compound	case	functional	remark	result
IrCp(CO)2 adsorbed on Ir(211) precovered with 5.5 H per nm²	1.82 nm² cell	rev-vdW-DF2	an adsorbate's ring lies on the surface, and has nearly left its metal	shortest Ir(adsorbate)–Ir(surface) bond length 2.67 Å; nearest surface Ir distance from adsorbate C 2.03 Å; length of the longest C-C bond within the adsorbed species 1.52 Å; longest Ir–C bond in the adsorbed species 2.26 Å; longest C–O bond in the adsorbed species 1.18 Å
amorphous Ga-Zn-O with Ga:Zn = 1:5	Zn atom (bonded to 4 O; 3.23 Å from the defect) at an O vacancy (charge 0; the missing O was bonded to 1 Ga and 2 Zn; nearest metals Ga at 1.5 Å, Zn at 1.5 Å, Zn at 2.2 Å, Zn at 3.2 Å and Zn at 3.6 Å)	r2SCAN	such values missed their lab check; a learned potential made the glass	⁶⁷Zn C_Q -24.0 MHz; asymmetry parameter η of the electric field gradient tensor 0.81
intermediate of the gas-phase reaction Mo(N(CH3)2)4 + cyclo[NHSiH2NHSiH2] → Mo(NHSiH2NHSiH2N(CH3)2)(N(CH3)2)3	singlet, with both the old and the new bonds; second reactant: a molecular model of a silazane ring of two Si; surface modeled: silicon nitride	PBE0-D3(BJ)//ωB97X-D3(BJ)	not checked against measurements; a structure keeps a stray imaginary mode	enthalpy change from the free reactants at 298 K -40.3 kJ/mol
Rh(CH2CHCH2)2(CH2CHCH)* → Rh(CH2CHCH2)2* + CH2CHCH* on Rh(100)	-	RPBE//rev-vdW-DF2	this method puts whole depositions too far uphill; a bond is so stretched that an adsorbate may be little more than its pieces	reaction energy for separately adsorbed reactants and products -0.46 eV